Simulation summary

P_Ti substitutional defect at the (131) twin boundary in C54-type TiSi₂, solute on the titanium site, offset 2.7 Å from the boundary plane, 0.73 nm² of GB area per solute, lattice constants a < b < c by r²SCAN (remark: not checked against measurements) → energy of the segregated solute minus that of the solute on a substitutional site in bulk TiSi₂ -0.24 eV
Ti substituting for Si at the coincidence interface of C54 TiSi2(001) with Ru(0001), substituting on the most compressed Si site, one antisite atom per 0.79 nm², matched at 1:3 surface cells, rotated by 29.9°, Ru strained by 2% and 1.4%, with a the shortest axis and c the longest by r²SCAN (remark: not checked against measurements; an idealized interface, with no sites tried inside the Ru) → energy of the segregated solute minus that of the solute on a substitutional site in bulk TiSi₂ -0.76 eV
Al substituting for Ti at the coincidence interface of C54 TiSi2(001) with Si-terminated 3C-SiC(111), area per solute 0.59 nm², commensurate at 3:7 surface cells, twist angle of 10.7°, in-plane strains of 1.6% and 1% in SiC, lattice axes labelled a < b < c by r²SCAN (remark: not checked against measurements; an idealized interface, with no sites tried inside the SiC) → lowest segregation energy, referenced to a substitutional site in bulk TiSi₂ (negative values favour segregation) -1.27 eV